Relaxed structures from a DFT study of Sn on Se's site in Ge4Se3S (P-1)

They can include metastable forms and reference structures, such as a clean host or a free molecule. Learned potentials proposed many of the starting structures, and made any amorphous part.

A periodic cell (Ge72S18Se53Sn, charge +2), relaxed in r2SCAN+rVV10 with forces of up to 0.11 eV/Å left:
144
Lattice="7.2487 8.5952 -10.8559 7.1351 8.7137 10.8612 10.3895 -8.62 10.8881" pbc="T T T"
Sn 8.259 9.53 -7.513
S 5.465 6.398 -7.158
Ge 7.776 6.827 -6.963
Ge 10.26 10.217 -5.845
Ge 13.428 4.65 -4.101
Ge 7.545 4.68 -4.139
Ge 10.091 7.628 -4.112
Se 10.083 5.08 -3.853
S 12.473 7.992 -3.767
Se 4.702 2.183 -1.618
Se 10.557 2.207 -1.633
Se 7.108 5.12 -1.645
Se 13.004 5.088 -1.604
Se 9.54 7.952 -1.639
Se 11.97 10.881 -1.583
Ge 2.199 1.812 -1.473
Ge 6.988 7.659 -1.465
Ge 8.03 1.874 -1.434
Ge 13.809 1.85 -1.421
Ge 4.603 4.743 -1.354
Ge 12.906 7.63 -1.394
Ge 11.756 13.426 -1.414
Ge 10.487 4.745 -1.343
Ge 9.513 10.448 -1.218
Ge 17.435 1.028 0.368
Ge 11.894 1.049 1.346
Ge 15.666 12.488 1.341
Ge 8.48 3.884 1.447
Ge 10.868 6.791 1.353
Ge 16.735 6.77 1.39
Ge 13.3 9.663 1.442
Se 15.188 0.63 1.485
Ge 5.83 1.065 1.505
Ge 14.378 3.933 1.458
Se 15.542 15.017 1.511
Se 8.356 6.435 1.598
Se 10.769 9.335 1.632
Se 13.147 12.196 1.625
Se 3.262 0.655 1.726
Se 9.378 0.682 1.684
Se 5.934 3.595 1.708
Se 11.851 3.584 1.659
Se 14.218 6.458 1.655
Se 16.665 9.297 1.656
Se 17.882 3.225 1.98
S 4.092 -2.23 3.791
S 10.015 -2.23 3.819
Se 12.414 0.689 3.831
S 14.767 3.546 3.829
S 8.927 3.556 3.811
S 7.861 9.33 3.787
S 13.723 9.331 3.816
Se 10.175 12.257 3.839
Se 6.383 0.719 3.937
Se 11.266 6.477 3.862
Se 17.137 6.487 3.893
Se 5.433 6.552 3.851
Se 16.055 12.255 3.853
Ge 14.946 1.111 4.009
S 3.181 3.786 4.015
Ge 6.465 -1.852 4.141
Ge 12.403 -1.873 4.13
Ge 7.953 6.905 4.08
Ge 10.246 9.707 4.118
Ge 12.695 12.672 4.097
Ge 8.933 1.13 4.164
Ge 11.318 3.923 4.151
Ge 5.562 4.04 4.21
Ge 13.784 6.911 4.151
Ge 16.1 9.712 4.156
Ge 17.073 4.009 4.401
Ge 8.709 -1.023 6.73
Ge 14.55 -1.017 6.735
Ge 11.033 1.764 6.743
Ge 7.653 4.742 6.702
Ge 13.471 4.748 6.715
Ge 9.95 7.539 6.662
Ge 15.768 7.607 6.746
Ge 12.363 10.56 6.74
Ge 18.227 10.56 6.742
Ge 12.06 -3.965 6.786
Ge 5.244 1.815 6.792
Ge 16.798 1.81 6.805
Ge 19.316 4.909 6.792
Se 8.718 -3.58 7.029
Se 14.591 -3.566 7.034
S 16.954 -0.602 7.038
Se 13.578 2.193 7.004
Se 12.444 8.004 7.007
Se 18.289 8.008 7.037
S 11.094 -0.659 7.072
Se 7.767 2.21 7.062
Se 19.319 2.333 7.129
S 10.014 5.123 7.059
S 15.855 5.157 7.052
S 21.701 5.19 7.11
S 20.614 10.935 7.08
S 14.74 10.963 7.063
Se 9.125 -6.373 9.18
Se 8.195 -0.693 9.232
Se 14.051 -0.671 9.22
Se 10.647 2.215 9.246
Se 7.043 5.124 9.202
Se 12.959 5.11 9.203
Se 9.49 7.99 9.161
Se 15.331 8.043 9.235
Se 21.196 8.042 9.225
Se 11.636 -3.552 9.29
Se 16.444 2.261 9.269
Se 18.791 5.144 9.266
Ge 11.528 -0.997 9.449
Ge 10.452 4.759 9.437
Ge 16.266 4.803 9.436
Ge 7.024 7.616 9.382
Ge 9.119 -3.793 9.534
Ge 13.926 1.872 9.52
Ge 12.829 7.649 9.512
Ge 18.688 7.677 9.544
Ge 8.159 1.838 9.574
Ge 15.36 -1.797 12.238
Ge 14.268 4.006 12.226
Ge 20.14 3.951 12.232
Ge 22.51 6.798 12.213
Ge 11.938 1.066 12.301
Ge 17.794 1.063 12.313
Ge 10.789 6.883 12.28
Ge 16.676 6.859 12.317
Ge 13.113 -4.778 12.495
Se 12.852 -2.22 12.531
Se 15.269 0.745 12.509
Se 11.767 3.608 12.489
Se 17.64 3.6 12.507
Se 14.158 6.545 12.518
Se 20.016 6.481 12.498
S 12.369 0.723 14.673
Se 14.683 3.662 14.722
Ge 12.436 -1.696 15.006
Ge 14.747 1.112 14.99
Ge 11.33 4.072 14.978
Ge 17.206 4.061 14.987
Ge 16.952 1.905 17.507
Ge 14.397 -0.994 17.592
Se 16.943 -0.616 17.845
S 19.286 2.298 17.921

A periodic cell (Ge32S8Se23Sn, charge +2), relaxed in r2SCAN+rVV10:
64
Lattice="-11.7588 0.0165 -0.0215 3.5389 -2.9523 -10.8487 -3.7098 -11.5476 0.0072" pbc="T T T"
Ge -0.12 -13.111 -10.424
Ge -9.262 -10.497 -9.555
Ge -5.737 -13.375 -9.486
Ge -1.064 -7.652 -9.498
Se -8.245 -13.773 -9.367
Se -0.064 -10.794 -9.405
Ge -3.44 -10.555 -9.404
Ge -6.975 -7.436 -9.422
Ge -4.539 -4.771 -9.386
Ge 1.428 -4.865 -9.313
Se -5.948 -10.836 -9.208
Se -9.432 -7.985 -9.25
Se -3.565 -8.033 -9.2
Se -1.113 -5.115 -9.137
Se -7.053 -4.868 -8.954
Se -2.148 -13.859 -8.877
Sn -7.855 -2.385 -7.381
S -8.873 -10.889 -7.147
Ge -8.864 -13.24 -6.973
S -2.994 -10.868 -6.993
Se -0.62 -8.164 -6.994
Se -6.529 -7.922 -6.974
S -10.069 -5.32 -6.953
S -4.058 -5.105 -7.024
Se -1.837 -2.167 -6.979
Ge -12.334 -10.691 -6.924
Ge -6.488 -10.468 -6.732
Ge -9.891 -7.717 -6.721
Ge -4.002 -7.517 -6.698
Ge -1.695 -4.73 -6.657
Ge -3.127 -13.19 -6.308
Ge -7.854 -4.832 -6.273
Ge -4.269 -9.761 -4.253
Ge -10.231 -9.771 -4.179
Ge -7.915 -6.973 -4.114
Ge -2.01 -6.94 -4.148
Ge -11.346 -3.979 -4.094
Ge -5.458 -3.966 -4.146
Ge -8.993 -1.197 -4.086
Ge -3.167 -1.143 -4.115
Se -10.186 -12.334 -3.912
Se -4.295 -12.285 -3.861
S -7.848 -9.431 -3.816
S -1.924 -9.391 -3.814
Se -11.268 -6.505 -3.829
Se -5.404 -6.513 -3.848
S -8.953 -3.602 -3.763
S -3.064 -3.56 -3.809
Se -10.737 -9.383 -1.662
Se -4.949 -9.3 -1.713
Se -2.476 -6.445 -1.664
Se -8.328 -6.504 -1.597
Se -11.844 -3.58 -1.605
Se -5.956 -3.613 -1.64
Se -9.389 -0.731 -1.621
Se -3.529 -0.712 -1.608
Ge -13.227 -9.733 -1.499
Ge -7.48 -9.724 -1.452
Ge -4.989 -6.74 -1.356
Ge -8.457 -3.974 -1.365
Ge -2.637 -3.91 -1.431
Ge -6.046 -1.091 -1.392
Ge -10.834 -6.844 -1.326
Ge -0.121 -1.106 -1.336

A periodic cell (Ge32S8Se23Sn, charge +4), relaxed in r2SCAN+rVV10 with forces of up to 0.11 eV/Å left:
64
Lattice="-11.7588 0.0165 -0.0215 3.5389 -2.9523 -10.8487 -3.7098 -11.5476 0.0072" pbc="T T T"
Ge -0.261 -13.275 -10.567
Ge -6.017 -13.239 -9.855
Ge -7.053 -7.646 -9.635
Ge -1.087 -7.707 -9.497
Ge -4.476 -4.784 -9.479
Ge -3.46 -10.511 -9.38
Ge 1.475 -5.004 -9.412
Ge -9.275 -10.781 -9.311
Se -7.039 -5.024 -9.299
Se -2.281 -13.982 -9.156
Se -8.439 -13.796 -9.232
Se -6.008 -10.736 -9.237
Se -9.505 -8.197 -9.227
Se -3.603 -7.992 -9.219
Se -1.063 -5.17 -9.214
Se -0.001 -11.357 -8.842
Sn -8.498 -2.04 -7.266
Se -1.847 -2.142 -7.179
Se -6.575 -7.797 -7.076
S -9.825 -5.314 -7.056
S -4.028 -5.094 -7.087
S -8.705 -11.032 -6.962
Se -0.681 -7.911 -6.959
S -3.179 -10.72 -6.876
Ge -7.463 -5.118 -6.785
Ge -6.419 -10.385 -6.727
Ge -9.894 -7.735 -6.717
Ge -4.032 -7.474 -6.735
Ge -1.656 -4.716 -6.738
Ge -4.492 -1.837 -6.661
Ge -3.319 -12.995 -6.122
Ge -0.898 -10.255 -6.12
Ge -4.355 -9.716 -4.331
Ge -11.221 -3.988 -4.163
Ge -10.207 -9.774 -4.125
Ge -7.938 -6.898 -4.092
Ge -2.032 -6.833 -4.135
Ge -5.438 -3.938 -4.126
Ge -3.129 -1.208 -4.088
Ge -8.892 -1.212 -4.039
S -1.971 -9.336 -3.881
Se -11.255 -6.504 -3.858
Se -10.127 -12.312 -3.842
Se -4.297 -12.264 -3.844
S -7.862 -9.344 -3.813
Se -5.419 -6.49 -3.831
S -8.836 -3.598 -3.807
S -3.021 -3.589 -3.793
Se -4.968 -9.264 -1.74
Se -11.769 -3.644 -1.676
Se -10.755 -9.348 -1.612
Se -8.344 -6.479 -1.609
Se -2.475 -6.483 -1.619
Se -5.898 -3.61 -1.609
Se -9.327 -0.697 -1.613
Se -3.479 -0.687 -1.645
Ge -13.242 -9.707 -1.491
Ge -7.468 -9.697 -1.462
Ge -8.42 -3.942 -1.397
Ge -2.57 -3.943 -1.416
Ge -10.863 -6.776 -1.336
Ge -4.99 -6.711 -1.338
Ge -5.971 -1.096 -1.321
Ge -0.009 -1.2 -1.247

A periodic cell (Ge32S8Se23Sn, charge +4), relaxed in r2SCAN+rVV10:
64
Lattice="-11.7588 0.0165 -0.0215 3.5389 -2.9523 -10.8487 -3.7098 -11.5476 0.0072" pbc="T T T"
Ge -0.324 -13.294 -10.663
Ge -6.083 -13.224 -9.806
Ge -7.075 -7.584 -9.638
Ge -1.083 -7.643 -9.499
Ge -4.521 -4.759 -9.453
Ge -9.222 -10.716 -9.354
Se -5.981 -10.729 -9.254
Ge -3.43 -10.513 -9.348
Ge 1.475 -4.958 -9.34
Se -8.548 -13.791 -9.207
Se -9.503 -8.166 -9.227
Se -3.588 -7.988 -9.222
Se -1.076 -5.108 -9.188
Se -7.067 -4.971 -9.222
Se -2.158 -13.968 -8.928
Se -11.692 -11.257 -8.906
Sn -7.771 -2.197 -7.676
Se -1.869 -2.122 -7.168
Se -6.58 -7.797 -7.092
S -4.048 -5.099 -7.074
S -8.683 -10.986 -6.963
Se -0.699 -7.969 -6.971
S -9.85 -5.355 -6.984
S -3.106 -10.78 -6.889
Ge -6.403 -10.384 -6.741
Ge -9.931 -7.76 -6.71
Ge -4.027 -7.47 -6.738
Ge -1.685 -4.687 -6.725
Ge -7.505 -5.261 -6.626
Ge -4.445 -1.779 -6.581
Ge -0.783 -10.391 -6.354
Ge -3.22 -13.086 -6.144
Ge -4.315 -9.714 -4.354
Ge -11.248 -4 -4.162
Ge -10.261 -9.748 -4.115
Ge -7.928 -6.905 -4.076
Ge -2.038 -6.879 -4.13
Ge -5.458 -3.939 -4.112
Ge -8.939 -1.235 -4.104
Ge -3.156 -1.21 -4.07
Se -10.174 -12.302 -3.868
Se -4.343 -12.252 -3.864
S -1.965 -9.354 -3.862
S -7.902 -9.341 -3.788
Se -11.266 -6.515 -3.832
Se -5.415 -6.493 -3.807
S -8.865 -3.615 -3.821
S -3.047 -3.582 -3.774
Se -5.029 -9.241 -1.743
Se -11.81 -3.622 -1.657
Se -9.398 -0.702 -1.66
Se -10.804 -9.359 -1.582
Se -8.364 -6.464 -1.626
Se -2.481 -6.474 -1.612
Se -5.93 -3.593 -1.601
Se -3.544 -0.673 -1.639
Ge -13.296 -9.72 -1.508
Ge -7.536 -9.693 -1.432
Ge -8.451 -3.924 -1.403
Ge -2.599 -3.933 -1.39
Ge -10.88 -6.793 -1.321
Ge -4.993 -6.681 -1.304
Ge -0.069 -1.172 -1.344
Ge -6.046 -1.08 -1.343

A periodic cell (Ge32S8Se23Sn, charge +4), relaxed in r2SCAN+rVV10 with forces of up to 0.11 eV/Å left:
64
Lattice="-11.7588 0.0165 -0.0215 3.5389 -2.9523 -10.8487 -3.7098 -11.5476 0.0072" pbc="T T T"
Ge -0.237 -13.241 -10.336
Ge -6.064 -13.211 -9.947
Ge -6.999 -7.644 -9.639
Ge -1.042 -7.697 -9.529
Ge 1.424 -4.908 -9.525
Ge -4.427 -4.783 -9.501
Ge -9.331 -10.657 -9.413
Ge -3.477 -10.552 -9.41
Se -6.026 -10.733 -9.262
Se -6.981 -5.048 -9.302
Se -2.399 -13.912 -9.173
Se -8.456 -13.806 -9.237
Se -9.466 -8.108 -9.189
Se -3.55 -8.03 -9.22
Se -1.069 -5.157 -9.197
Se -0.084 -11.01 -9.126
Se -1.902 -2.134 -7.191
Se -6.516 -7.816 -7.071
S -9.768 -5.231 -7.118
S -4.001 -5.129 -7.1
S -8.754 -11.013 -7.015
Se -0.649 -8.054 -6.996
S -3.111 -10.794 -6.933
Sn -9.031 -2.593 -6.877
Ge -6.452 -10.436 -6.765
Ge -7.34 -5.228 -6.807
Ge -9.913 -7.747 -6.677
Ge -3.959 -7.514 -6.729
Ge -1.651 -4.706 -6.72
Ge -4.588 -1.815 -6.693
Ge -0.686 -10.569 -6.608
Ge -3.462 -12.974 -6.101
Ge -4.264 -9.666 -4.236
Ge -10.175 -9.759 -4.144
Ge -7.887 -6.904 -4.086
Ge -1.997 -6.897 -4.124
Ge -11.291 -3.955 -4.073
Ge -5.42 -3.964 -4.129
Ge -3.142 -1.187 -4.087
Ge -8.948 -1.107 -3.977
Se -11.233 -6.478 -3.864
Se -10.152 -12.29 -3.846
Se -4.299 -12.256 -3.837
S -1.912 -9.35 -3.81
S -7.821 -9.341 -3.799
Se -5.371 -6.512 -3.802
S -3.017 -3.574 -3.796
S -8.904 -3.532 -3.797
Se -4.914 -9.308 -1.661
Se -10.758 -9.322 -1.624
Se -8.31 -6.464 -1.619
Se -2.429 -6.464 -1.615
Se -11.783 -3.623 -1.596
Se -5.904 -3.591 -1.624
Se -3.48 -0.685 -1.638
Ge -13.27 -9.643 -1.455
Se -9.333 -0.662 -1.541
Ge -7.434 -9.692 -1.449
Ge -8.403 -3.936 -1.389
Ge -2.585 -3.931 -1.409
Ge -10.829 -6.768 -1.345
Ge -4.931 -6.744 -1.295
Ge -5.977 -1.081 -1.335
Ge -0.004 -1.18 -1.156

A periodic cell (Ge32S8Se23Sn, charge +3, atomic moments summing to 0.6 μB), relaxed in r2SCAN+rVV10 with forces of up to 0.10 eV/Å left:
64
Lattice="-11.7588 0.0165 -0.0215 3.5389 -2.9523 -10.8487 -3.7098 -11.5476 0.0072" pbc="T T T"
Ge -0.417 -13.377 -10.421
Ge -6.998 -7.748 -9.613
Ge -6.017 -13.371 -9.45
Ge -1.105 -7.738 -9.505
Ge 1.346 -4.852 -9.494
Ge -4.539 -4.811 -9.499
Ge -3.448 -10.534 -9.398
Se -7.054 -5.206 -9.401
Se -2.627 -13.865 -9.297
Se -8.588 -13.839 -9.33
Se -1.158 -5.192 -9.251
Se -5.982 -10.854 -9.185
Ge -9.213 -10.684 -9.248
Se -9.49 -8.138 -9.243
Se -3.61 -8.01 -9.233
Se -11.666 -11.323 -8.788
Sn -6.991 -2.151 -7.614
Se -6.54 -7.846 -7.07
S -9.919 -5.182 -7.14
S -4.093 -5.103 -7.109
S -3.071 -10.886 -6.996
Se -0.678 -7.976 -6.995
Se -1.796 -2.195 -7.001
Ge -7.577 -4.933 -6.922
S -8.724 -10.706 -6.819
Ge -1.718 -4.745 -6.75
Ge -2.969 -13.314 -6.743
Ge -6.369 -10.364 -6.667
Ge -9.905 -7.609 -6.746
Ge -4.023 -7.482 -6.743
Ge -0.783 -10.415 -6.336
Ge -8.863 -12.831 -5.756
Ge -4.306 -9.801 -4.29
Ge -2.039 -6.904 -4.154
Ge -11.281 -3.981 -4.22
Ge -9.037 -1.201 -4.192
Ge -10.283 -9.593 -4.09
Ge -7.955 -6.876 -4.134
Ge -5.397 -3.952 -4.129
Ge -3.017 -1.25 -4.076
Se -4.212 -12.321 -3.909
S -1.97 -9.369 -3.863
Se -11.278 -6.5 -3.852
Se -5.416 -6.489 -3.855
S -8.886 -3.586 -3.874
Se -10.248 -12.172 -3.759
S -7.898 -9.296 -3.762
S -3.003 -3.607 -3.795
Se -4.977 -9.291 -1.694
Se -11.792 -3.628 -1.703
Se -9.387 -0.716 -1.72
Se -3.528 -0.68 -1.656
Se -10.799 -9.36 -1.599
Se -2.47 -6.494 -1.628
Se -8.367 -6.448 -1.642
Se -5.908 -3.631 -1.641
Ge -13.287 -9.742 -1.48
Ge -8.46 -3.913 -1.466
Ge -7.512 -9.682 -1.396
Ge -2.556 -3.961 -1.389
Ge -0.096 -1.15 -1.403
Ge -10.877 -6.803 -1.334
Ge -4.982 -6.728 -1.341
Ge -5.941 -1.175 -1.133

A periodic cell (Ge32S8Se23Sn, charge +4), relaxed in HSE06 with forces of up to 0.11 eV/Å left:
64
Lattice="-11.7588 0.0165 -0.0215 3.5389 -2.9523 -10.8487 -3.7098 -11.5476 0.0072" pbc="T T T"
Ge -0.334 -13.233 -10.17
Ge -5.982 -13.293 -9.748
Ge -7.017 -7.633 -9.689
Ge -9.314 -10.627 -9.52
Ge -3.448 -10.508 -9.458
Ge -1.075 -7.642 -9.487
Ge -4.51 -4.796 -9.486
Ge 1.364 -4.788 -9.414
Se -8.47 -13.792 -9.34
Se -5.989 -10.77 -9.296
Se -9.481 -8.097 -9.281
Se -7.059 -5.07 -9.335
Se -0.083 -10.919 -9.196
Se -3.585 -7.981 -9.241
Se -1.143 -5.11 -9.166
Se -2.574 -13.807 -9.135
S -8.719 -10.983 -7.105
S -3.064 -10.828 -7.053
Se -6.582 -7.835 -7.128
S -9.863 -5.31 -7.077
S -4.106 -5.102 -7.104
Se -1.926 -2.097 -7.143
Se -0.705 -8.016 -6.991
Ge -8.248 -13.268 -6.918
Ge -7.53 -5.362 -6.922
Ge -6.412 -10.445 -6.805
Ge -9.948 -7.716 -6.771
Ge -4.022 -7.487 -6.766
Ge -0.678 -10.54 -6.707
Ge -1.768 -4.677 -6.733
Ge -3.038 -13.172 -6.646
Sn -6.853 -2.89 -5.639
Ge -11.284 -4.022 -4.254
Ge -4.332 -9.767 -4.163
Ge -10.246 -9.619 -4.157
Ge -2.012 -6.957 -4.162
Ge -7.942 -6.876 -4.088
Ge -3.168 -1.127 -4.103
Ge -12.885 -12.558 -4.007
Se -4.351 -12.302 -3.874
Se -11.238 -6.543 -3.885
Se -10.332 -12.228 -3.809
S -1.971 -9.388 -3.819
S -7.871 -9.274 -3.794
Se -5.369 -6.514 -3.774
Ge -5.275 -4.095 -3.793
S -3.047 -3.559 -3.753
S -8.897 -3.452 -3.791
Se -11.798 -3.606 -1.744
Se -3.6 -0.641 -1.658
Se -10.803 -9.35 -1.648
Se -4.942 -9.321 -1.606
Se -2.414 -6.501 -1.636
Se -8.357 -6.425 -1.631
Se -9.518 -0.644 -1.571
Ge -13.33 -9.643 -1.47
Se -5.952 -3.563 -1.522
Ge -7.501 -9.652 -1.422
Ge -10.872 -6.803 -1.359
Ge -8.488 -3.911 -1.384
Ge -0.241 -1.118 -1.375
Ge -2.513 -3.992 -1.326
Ge -6.075 -1.019 -1.324
Ge -4.9 -6.785 -1.221

A periodic cell (Ge32S8Se23Sn, charge +3, net moment 1 μB), relaxed in HSE06:
64
Lattice="-11.7588 0.0165 -0.0215 3.5389 -2.9523 -10.8487 -3.7098 -11.5476 0.0072" pbc="T T T"
Ge -0.288 -13.236 -10.264
Ge -7.031 -7.571 -9.667
Ge -5.889 -13.352 -9.605
Ge -9.362 -10.565 -9.526
Ge -1.089 -7.7 -9.504
Ge -3.485 -10.531 -9.424
Ge -4.498 -4.752 -9.43
Ge 1.399 -4.837 -9.448
Se -8.385 -13.751 -9.253
Se -2.519 -13.84 -9.255
Se -9.512 -8.028 -9.299
Se -7.05 -5.014 -9.282
Se -0.118 -10.922 -9.242
Se -6.012 -10.827 -9.223
Se -3.603 -8.002 -9.228
Se -1.114 -5.175 -9.21
S -3.05 -10.921 -7.057
S -8.908 -10.82 -7.113
Se -6.597 -7.829 -7.117
S -9.894 -5.273 -7.086
S -4.051 -5.094 -7.073
Se -1.677 -2.213 -7.082
Se -0.709 -8.065 -7.004
Ge -2.885 -13.317 -6.767
Ge -8.243 -13.076 -6.849
Ge -6.566 -10.428 -6.757
Ge -9.955 -7.694 -6.783
Ge -4.037 -7.486 -6.757
Ge -7.56 -5.297 -6.847
Ge -1.656 -4.752 -6.759
Ge -0.677 -10.597 -6.742
Sn -6.78 -2.72 -5.776
Ge -4.303 -9.8 -4.194
Ge -10.273 -9.617 -4.17
Ge -2.015 -6.973 -4.172
Ge -11.306 -4.004 -4.196
Ge -7.98 -6.858 -4.082
Ge -3.121 -1.13 -4.118
Ge -12.891 -12.606 -4.007
Se -11.256 -6.54 -3.867
Ge -5.32 -4.042 -3.866
Se -4.303 -12.32 -3.848
Se -10.342 -12.235 -3.804
S -1.958 -9.403 -3.818
S -7.898 -9.261 -3.797
Se -5.41 -6.475 -3.811
S -3.065 -3.558 -3.766
S -8.96 -3.495 -3.75
Se -10.784 -9.373 -1.657
Se -4.952 -9.309 -1.653
Se -11.848 -3.609 -1.691
Se -3.587 -0.644 -1.654
Se -2.447 -6.496 -1.648
Se -8.378 -6.427 -1.616
Se -5.985 -3.558 -1.569
Ge -13.3 -9.672 -1.467
Se -9.498 -0.668 -1.548
Ge -7.51 -9.66 -1.418
Ge -8.535 -3.9 -1.383
Ge -10.881 -6.832 -1.344
Ge -4.932 -6.77 -1.257
Ge -2.574 -3.985 -1.338
Ge -0.223 -1.114 -1.349
Ge -6.056 -1.027 -1.308

A periodic cell (Ge32S8Se23Sn, charge +2), relaxed in HSE06:
64
Lattice="-11.7588 0.0165 -0.0215 3.5389 -2.9523 -10.8487 -3.7098 -11.5476 0.0072" pbc="T T T"
Ge -0.411 -13.42 -10.378
Ge -6.973 -7.762 -9.58
Ge -1.114 -7.727 -9.497
Ge -4.565 -4.79 -9.478
Ge 1.295 -4.84 -9.536
Ge -6.081 -13.402 -9.415
Ge -3.479 -10.555 -9.409
Se -7.055 -5.233 -9.412
Se -2.66 -13.854 -9.327
Se -1.196 -5.192 -9.256
Se -8.649 -13.845 -9.222
Se -6.006 -10.891 -9.191
Ge -9.233 -10.671 -9.25
Se -9.48 -8.122 -9.249
Se -3.611 -8.032 -9.228
Se -11.702 -11.287 -8.829
Sn -7.152 -2.053 -7.546
S -9.964 -5.161 -7.185
Se -6.539 -7.886 -7.056
S -4.103 -5.132 -7.1
S -3.085 -10.899 -7.008
Se -0.678 -7.963 -6.993
Ge -7.648 -4.791 -6.996
Se -1.779 -2.201 -6.972
S -8.769 -10.696 -6.853
Ge -2.957 -13.322 -6.774
Ge -9.891 -7.578 -6.771
Ge -6.409 -10.397 -6.679
Ge -4.03 -7.509 -6.743
Ge -1.734 -4.76 -6.748
Ge -0.785 -10.414 -6.38
Ge -8.92 -12.868 -5.86
Ge -4.244 -9.836 -4.249
Ge -11.274 -3.976 -4.189
Ge -10.263 -9.61 -4.081
Ge -7.937 -6.895 -4.133
Ge -2.022 -6.907 -4.144
Ge -5.378 -3.954 -4.142
Ge -9.017 -1.166 -4.138
Ge -2.967 -1.187 -4.133
Se -4.099 -12.343 -3.884
Se -5.402 -6.5 -3.853
Se -10.22 -12.174 -3.754
S -1.921 -9.359 -3.837
S -7.89 -9.309 -3.764
Se -11.263 -6.505 -3.843
S -8.89 -3.558 -3.848
S -2.996 -3.59 -3.821
Se -4.951 -9.319 -1.691
Se -11.797 -3.625 -1.695
Se -9.333 -0.713 -1.668
Se -10.773 -9.347 -1.59
Se -8.355 -6.453 -1.639
Se -2.473 -6.48 -1.638
Se -5.9 -3.643 -1.649
Se -3.475 -0.696 -1.623
Ge -13.253 -9.739 -1.463
Ge -8.45 -3.921 -1.458
Ge -7.484 -9.716 -1.398
Ge -4.979 -6.748 -1.363
Ge -2.574 -3.937 -1.442
Ge -0.047 -1.15 -1.406
Ge -10.857 -6.798 -1.328
Ge -5.902 -1.172 -1.16

A periodic cell (Ge32S8Se23Sn, charge +1, net moment 1 μB), relaxed in HSE06:
64
Lattice="-11.7588 0.0165 -0.0215 3.5389 -2.9523 -10.8487 -3.7098 -11.5476 0.0072" pbc="T T T"
Ge -0.227 -13.361 -9.939
Ge -5.909 -13.438 -9.45
Ge -9.268 -10.578 -9.464
Ge -3.455 -10.57 -9.491
Ge -1.076 -7.725 -9.504
Ge -6.951 -7.596 -9.518
Ge 1.316 -4.88 -9.498
Se -2.622 -13.857 -9.398
Se -0.085 -10.881 -9.379
Ge -4.541 -4.745 -9.358
Se -5.955 -10.909 -9.194
Se -3.564 -8.062 -9.204
Se -9.439 -8.043 -9.244
Se -1.173 -5.198 -9.201
Se -8.408 -13.78 -9.05
Se -7.06 -5.067 -9.113
Sn -7.597 -2.136 -7.254
S -2.941 -11.01 -7.123
S -8.851 -10.814 -7.062
S -10.062 -5.216 -7.11
Se -0.639 -8.143 -6.997
Se -6.52 -7.949 -7.028
S -4.045 -5.159 -7.023
Se -1.636 -2.231 -6.976
Ge -2.802 -13.394 -6.919
Ge -0.583 -10.696 -6.918
Ge -6.482 -10.463 -6.71
Ge -9.91 -7.629 -6.746
Ge -4.005 -7.561 -6.7
Ge -7.788 -4.813 -6.662
Ge -1.658 -4.782 -6.702
Ge -8.767 -13.156 -6.512
Ge -7.911 -6.894 -4.157
Ge -5.406 -3.936 -4.153
Ge -3.047 -1.162 -4.17
Ge -4.277 -9.78 -4.144
Ge -10.263 -9.692 -4.109
Ge -1.992 -6.956 -4.131
Ge -11.326 -3.937 -4.112
Ge -9.032 -1.099 -4.039
Se -5.391 -6.488 -3.876
Se -4.209 -12.3 -3.81
Se -10.198 -12.24 -3.832
S -7.88 -9.316 -3.829
Se -11.249 -6.481 -3.83
S -3.023 -3.568 -3.81
S -8.941 -3.518 -3.796
S -1.921 -9.37 -3.749
Se -4.91 -9.338 -1.685
Se -2.469 -6.456 -1.656
Se -8.338 -6.434 -1.658
Se -5.941 -3.582 -1.665
Se -3.534 -0.672 -1.659
Se -10.752 -9.347 -1.604
Se -11.833 -3.578 -1.624
Se -9.397 -0.676 -1.564
Ge -7.438 -9.687 -1.468
Ge -13.26 -9.685 -1.407
Ge -4.978 -6.797 -1.382
Ge -8.456 -3.904 -1.433
Ge -2.605 -3.921 -1.44
Ge -10.829 -6.811 -1.329
Ge -6.018 -1.062 -1.345
Ge -0.136 -1.069 -1.328

A periodic cell (Ge32S8Se23Sn), relaxed in HSE06:
64
Lattice="-11.7588 0.0165 -0.0215 3.5389 -2.9523 -10.8487 -3.7098 -11.5476 0.0072" pbc="T T T"
Ge -11.92 -13.313 -9.817
Ge -3.468 -10.564 -9.51
Ge -9.278 -10.544 -9.463
Ge -1.077 -7.7 -9.503
Ge -6.945 -7.558 -9.47
Ge 1.322 -4.853 -9.476
Se -2.604 -13.826 -9.433
Ge -5.906 -13.459 -9.441
Se -0.104 -10.827 -9.441
Ge -4.557 -4.744 -9.339
Se -5.964 -10.924 -9.195
Se -3.57 -8.054 -9.204
Se -9.435 -8.014 -9.235
Se -1.18 -5.171 -9.208
Se -8.393 -13.784 -9.034
Se -7.057 -5.044 -9.03
S -2.922 -11.012 -7.152
Sn -7.639 -2.199 -7.203
S -8.88 -10.8 -7.066
S -10.088 -5.162 -7.102
Ge -2.781 -13.393 -6.968
Ge -0.55 -10.717 -6.989
Se -0.649 -8.127 -7.006
Se -6.517 -7.974 -6.991
S -4.034 -5.161 -7.012
Se -1.626 -2.232 -6.969
Ge -6.507 -10.488 -6.715
Ge -9.936 -7.555 -6.744
Ge -3.997 -7.567 -6.693
Ge -1.641 -4.782 -6.706
Ge -8.815 -13.15 -6.505
Ge -7.772 -4.799 -6.52
Ge -4.288 -9.786 -4.179
Ge -7.92 -6.949 -4.18
Ge -5.42 -3.958 -4.166
Ge -3.055 -1.178 -4.192
Ge -10.257 -9.715 -4.109
Ge -2.003 -6.951 -4.136
Ge 0.408 -3.946 -4.069
Ge -9.04 -1.108 -4.036
Se -5.397 -6.495 -3.887
Se -10.21 -12.257 -3.807
Se -4.213 -12.303 -3.812
S -7.879 -9.393 -3.817
S -1.939 -9.361 -3.757
Se -11.26 -6.474 -3.826
S -3.036 -3.581 -3.813
S -8.963 -3.524 -3.769
Se -4.915 -9.359 -1.733
Se -2.481 -6.458 -1.662
Se -5.954 -3.598 -1.672
Se -3.532 -0.707 -1.656
Se -10.761 -9.345 -1.61
Se -8.343 -6.444 -1.642
Se -11.845 -3.562 -1.606
Se -9.416 -0.656 -1.565
Ge -7.425 -9.724 -1.468
Ge -13.282 -9.662 -1.407
Ge -4.992 -6.834 -1.395
Ge -8.466 -3.923 -1.412
Ge -2.613 -3.921 -1.438
Ge -10.829 -6.815 -1.323
Ge -6.013 -1.081 -1.324
Ge -0.159 -1.033 -1.312
